First-principles data

r2SCAN gives vacancy-mediated migration of gallium in TiSi$_{2}$ (space group Cmcm) (on Si's site, paired with a vacancy of Si, axes a < c < b) (remark: this method missed its lab check) a Q at fixed vacancy concentration of 0.94 eV. r2SCAN gives Hf migration by the vacancy mechanism in NbC (space group Fm-3m) (on Nb's site, paired with a vacancy of Nb) (remark: this method missed its lab check) a Q at fixed vacancy concentration of 5.21 eV.